Be$_{16}$Ge$_{15}$CAs$_{32}$ [P$\bar{4}$, #81] / r2SCANh / ΔE$_f$: -0.21 eV/atom
cristobalite-type germanium dioxide [P4$_1$2$_1$2, #92] / r2SCAN / ΔE$_f$: -1.75 eV/atom [measured: GeO2 (phase not stated): formation enthalpy -551 kJ/mol (298 K)]